Computed values

With PBE0, we obtain for Sr_Hf–F_i in monoclinic HfO2 in P21/c, #14 (remark: Sr_Hf–F_i(-1) can rearrange into a lower defect; the host may rearrange around Sr_Hf–F_i(-1); Sr_Hf–F_i can rearrange into a lower defect; the host may rearrange around Sr_Hf(0); F_i can rearrange into a lower defect) a pair binding energy for Sr_Hf⁰ + F_i⁻¹ ⇌ (Sr_Hf–F_i)⁻¹ (positive means attraction) of 2.42 eV.